First-principles data

Q: What does PBE0-D3(BJ)//ωB97X-D3(BJ) give for gaseous CrO2Cl (name: chlorodioxochromium) (remark: not checked against measurements)?
A: The VDE of the anion is 3.89 eV.

Task: estimate the DD-r2SCAN result for P in an interstitial position in zincblende SiGe (an ordered alloy, in the lowest form on its migration path) (remark: a rival form or path lies close; not checked against measurements).
Answer: trace of the relaxation volume tensor for q = +1, E<sub>F</sub> at the VBM 22.8 Å^3 and relaxation volume (charge state +1, electron reservoir at the CBM) 20.2 Å^3

Task: estimate the HSE result for interstitial O in a non-crystalline In-Ga-Zn mixed oxide (In:Ga:Zn = 1:3:6 by moles of metal) (at a site where it rests at charge 0 as a peroxide ion, with O bonded to Zn at 1.96 Å, Zn at 1.98 Å, and O bonded to Zn at 2.01 Å, Zn at 2.07 Å) (remark: a learned potential made the glass; not checked against measurements, and a related check on crystals missed; a single hole may be bound too weakly; one site in one model).
Answer: trap depth E<sub>c</sub> − E<sub>t</sub> (-/2-) 1.41 eV and trap level E<sub>t</sub> − E<sub>v</sub> (-/2-) 1.32 eV

Q: What does ωB97M-V//ωB97X-D3(BJ) give for the gas-phase dissociation WO2(NH2)⁻ → WO(NH2) + O⁻ (remark: not checked against measurements)?
A: The energy of dissociation at 0 K is 7.81 eV.

Q: What does HSE06 ΔSCF on r2SCAN geometries give for the nearest metal to an H on metal at an O vacancy holding one H (charge -1; with two electrons trapped on metals) in amorphous multicomponent oxide with In, Ga and Zn cations in a mole ratio of 2:3:1 (remark: not checked against measurements; a learned potential made the glass; most sites may ionize in a larger cell; some sites include a lasting rearrangement of the glass; most sites are probably less stable than at charge +1)?
A: The intersite spread in the chemical shift of the Ga 2p photoelectron binding energy (1σ, restricted to the 6 sites where that atom is Ga) is 0.26 eV.

Task: estimate the r2SCAN+rVV10 result for methoxo(methyl)bis(methylcyclopentadienyl)hafnium adsorbed on a full inhibitor layer of butanethiol (bound by BuSH → C4H9* + S* + ½ H2; 2.7 per nm²) on bare W(110) (1.48 nm² cell) (remark: not checked against measurements).
Answer: adsorption energy for molecular (undissociated) adsorption, negative if favourable -0.91 eV

Task: estimate the rev-vdW-DF2 result for the surface reaction CHNH_ads → CH_ads + NH_ads on Al<sub>3</sub>Ta(110), Al termination.
Answer: breaking C-N bond distance at the TS 2.00 Å, modulus of the imaginary harmonic frequency of the transition structure on a rigid slab 430 1/cm, Bader charge on the adsorbate in the transition state (net) -2.34 e and ΔE<sub>ZPE</sub>‡ for the forward reaction -0.11 eV

Task: estimate the rev-vdW-DF2//r2SCAN+rVV10 result for AlMe2Cl adsorbed on α-cristobalite SiO2(101) with 4.9 OCH3 per nm² (coverage 0.61 per nm², intact) (remark: not checked against measurements; distant slab atoms move, so it may depend on the cell's size; at best metastable, as a reacted form is lower in r2SCAN+rVV10).
Answer: adsorption energy referenced to ½ [Me2AlCl]2 -0.36 eV

Q: What does LC-ωPBE-D3(BJ)/SMD//B3LYP-D4 give for the aqueous cleavage of the Si-O bond of Si(OSiH3)(OH)2-OSiH3 (a cluster model of SiO2) by HF with H3O⁺ (3 further explicit waters, etchant at 1 mol/L, its parts already together, associative path) (remark: this method missed its lab check; the change with temperature is unreliable)?
A: The log₁₀(k<sub>TST</sub>/s⁻¹) per bond (80 °C, [preassociated etchant] = 1 M) is 0.3.

Q: What does r2SCAN ΔSCF on HSE06 geometries give for an O atom (bonded to 3 Al at 1.75 to 1.96 Å; 2.3 Å from the defect's centre; 5.4 Å into the amorphous Al2O3 from the interface) at an O vacancy (charge +2; 5.2 Å into the amorphous Al2O3 from the interface) in a stack of amorphous InGa<sub>3</sub>Zn<sub>2</sub>O<sub>8</sub> capped with amorphous Al<sub>2</sub>O<sub>3</sub> (remark: atoms' shifts narrowly missed their lab check; one small model of the interface)?
A: The O 1s core-level shift (CLS) referenced to the same atom in the defect-free cell is 0.94 eV.

Task: estimate the harmonic transition-state theory on r2SCAN+rVV10//rev-vdW-DF2 result for conversion of the ring species cyclo[C(CH<sub>3</sub>)CH<sub>2</sub>CH<sub>2</sub>CH<sub>2</sub>CH<sub>2</sub>CH]* to cyclo[C(CH<sub>3</sub>)CH<sub>2</sub>CH<sub>2</sub>CH<sub>2</sub>CHCH]* with release of H* onto Mo(110) (remark: the same calculation in rev-vdW-DF2 missed its lab check on barriers).
Answer: log₁₀ of the forward rate constant k<sub>f</sub> (s⁻¹) at 200 °C 12.4, log₁₀ of the forward rate constant k<sub>f</sub> (s⁻¹) at 300 °C 12.6, log₁₀ of the forward rate constant k<sub>f</sub> (s⁻¹) at 400 °C 12.7, base-10 logarithm of the per-site reverse rate constant in s⁻¹ at 300 °C and unit coverages 6.0 and log10 of the reaction probability per incident gas molecule at 300 °C 0.0

Q: What does HSE give for hydrogen interstitial (H_i) in amorphous Ga-Zn oxide with Ga:Zn = 1:2 (mean over sites) (remark: a learned potential made the glass; not checked against measurements; some of its traps are shallow in r2SCAN, and may ionise in a larger cell)?
A: The energy change from the hydride to a hydroxyl with two neighboring trapped electrons at charge -1 is -0.10 eV.

Task: estimate the HSE result for interstitial Ti in diamond cubic Si (space group Fd-3m) (charge +1, spin 3/2, about Td symmetry, nucleus: Si with 4 Si at 2.35 to 2.36 Å, 5.95 Å from the atom with the most spin, mean of 12 alike).
Answer: N↑ − N↓ in the atom's Voronoi cell 0.004 electrons, s-orbital spin population in the atom's PAW sphere 0.001 electrons and net p-electron spin within the atom's projector augmented-wave sphere 0.001 electrons

Q: What does HSE06-D3(BJ)//r2SCAN+rVV10 give for the reaction Mo(C6H6)* + H2 → MoH(C6H6)* + H* (with that H on an atom that held the fragment) on Mo(C<sub>6</sub>H<sub>6</sub>)<sub>2</sub>-treated amorphous Al<sub>2</sub>O<sub>3</sub> (7.2 OH/nm², Mo(C<sub>6</sub>H<sub>6</sub>) adsorbed, C<sub>6</sub>H<sub>6</sub> released) (1.11 nm² cell) (remark: not checked against measurements; a lower path may exist; one patch of a glass that a learned potential made; the precursor's own reaction is doubtful; the saddle may be that of another motion; the slab has a lower form)?
A: The E<sub>a</sub> from the adsorbed state is 2.15 eV and the energy of the transition state with respect to the separated reactants is 1.75 eV.

Q: What does RPBE on rescaled rev-vdW-DF2 geometries give for In in place of one Ir atom in the top plane of the Ir(111) surface (remark: the same calculation in rev-vdW-DF2 missed its lab check on pure metals)?
A: The substitution energy E<sub>sub</sub> with InH<sub>3</sub> gas minus 3/2 H<sub>2</sub> as the In reservoir and solid Ir as the Ir reservoir is -2.87 eV and the impurity segregation energy, E(this site) − E(same site type 4.4 Å deep) is -2.04 eV.

Task: estimate the CCSD(T)//ωB97X-D3(BJ) result for ion-pair production in the gas phase (e + CH<sub>2</sub>CN → N⁺ + CH<sub>2</sub>C⁻ + e) (parent molecule: cyanomethyl radical) (remark: not checked against measurements).
Answer: thermochemical threshold at 0 K 20.31 eV

Task: estimate the r2SCAN+rVV10 result for polar orthorhombic ZrO<sub>2</sub> (space group Pca2_1) with 12.5% of the cations replaced by Y and 6.25% by Mo (stress-free, one quasi-random Zr26Y4Mo2O64 cell, uniform polarization reversal through the tetragonal structure).
Answer: volume per cation at the transition state 34.78 Å^3 and calculated energy gap (at the transition state) 2.26 eV

Task: estimate the PBEsol on HSE06 geometries result for interstitial N in HfZrO4 (space group Pc) (polar orthorhombic phase, Hf and Zr in alternate (001) planes, charge 0, spin 1/2, about C1 symmetry, nucleus: O with 2 Zr at 2.10 to 2.37 Å and 2 Hf at 2.13 to 2.21 Å, 2.64 Å from the atom with the most spin).
Answer: isotropic ¹⁷O hyperfine constant A<sub>iso</sub> -10.4 MHz, axial component of the ¹⁷O hyperfine tensor, (A∥ − A<sub>iso</sub>)/2 -3.44 MHz, ¹⁷O quadrupole coupling constant -1.11 MHz and N↑ − N↓ in the atom's Voronoi cell 0.021 electrons

Task: estimate the B2GP-PLYP-D3(BJ)//ωB97X-D3(BJ) result for e + TiCl<sub>3</sub>(OAc) → Cl + TiCl<sub>2</sub>(OAc)+ + 2e (dissociative ionization, gas phase) (remark: not checked against measurements).
Answer: thermochemical threshold at 0 K 11.19 eV

Q: What does HSE06 on r2SCAN+rVV10 geometries give for WS<sub>2</sub> (2H polytype, P63/mmc) containing 7.7×10²⁰ N atoms per cm³ on 2.08% of its S lattice sites (bulk layered crystal, periodic array of neutral dopants, at the undoped r2SCAN+rVV10 lattice, no spin-orbit coupling) (remark: not checked against measurements; its carriers are neither clearly free nor bound)?
A: The ΔE<sub>C</sub> on doping, lowest sublevel of the split edge is 0.021 eV, the Bloch spectral weight of the lowest-lying level of the split CB edge is 49 %, the change in energy on doping of the second-lowest level arising from the conduction band edge splitting is 0.078 eV, the fraction of conduction-band-edge spectral weight in the second lowest of the split levels is 27 %, the shift ΔE of the third-lowest CBM-derived level upon doping is 0.152 eV and the spectral weight of the third-lowest level into which the conduction band edge splits is 10 %.

Q: What does RPBE + harmonic transition-state theory on rescaled rev-vdW-DF2 geometries and vibrations give for out-diffusion of hydrogen at the (0001) face of ruthenium (1.7 H atoms/nm², from its most stable site 2.15 to 4.3 Å deep to that up to 2.15 Å deep, no tunneling)?
A: The log₁₀ rate constant (s⁻¹) at 200 °C is 5.6, the log₁₀ rate constant (s⁻¹) at 300 °C is 6.9 and the log₁₀ rate constant (s⁻¹) at 400 °C is 7.8.

Task: estimate the r2SCAN+rVV10//rev-vdW-DF2 result for SiIN(CH3)2 adsorbed on Si/Ti-terminated C54-TiSi2(131) (axes a < b < c) (remark: the same calculation in rev-vdW-DF2 missed its lab check; a bond is so stretched that an adsorbate may be little more than its pieces; some starts fell apart, so it may be short-lived).
Answer: formation energy with respect to gaseous CH<sub>4</sub>, NH<sub>3</sub>, SiH<sub>4</sub>, HI and H<sub>2</sub> -1.85 eV

Q: What does r2SCAN+rVV10 give for the reaction Si-O + NH3 → Si-NH2 + H-O of one molecule with one Si-O bond in amorphous-phase Si<sub>4</sub>O<sub>5</sub>N<sub>2</sub> (at one 1.65 Å bond picked for a low transition state, with the attacked Si bonded to 2 O and 2 N, and the leaving O to 2 Si at an angle of 91° to the bond, in the product) (remark: a learned potential made the glass)?
A: The attacked-Si Bader charge is 3.12 e, the Bader effective charge of the departing O atom is -1.46 e, the QTAIM charge of the molecule's N atom is -1.63 e and the net atomic charge of the transferred H from Bader analysis is 0.65 e.

Q: What does harmonic transition-state theory on r2SCAN+rVV10//rev-vdW-DF2 give for the reaction Co(CH3NC(CH3)NCH2)(Me-amd)* → Co(Me-amd)* + CH3NC(CH3)NCH2* on Co(0001) (Me-amd: N,N'-dimethylacetamidinate) (remark: the same calculation in rev-vdW-DF2 missed its lab check on barriers; its magnetic state may differ from rev-vdW-DF2's)?
A: The log₁₀ of the forward rate constant k<sub>f</sub> (s⁻¹) at 200 °C is 9.1, the log₁₀ of the forward rate constant k<sub>f</sub> (s⁻¹) at 300 °C is 10.0, the log₁₀ of the forward rate constant k<sub>f</sub> (s⁻¹) at 400 °C is 10.7 and the base-10 logarithm of the per-site reverse rate constant in s⁻¹ at 300 °C and unit coverages is 5.3.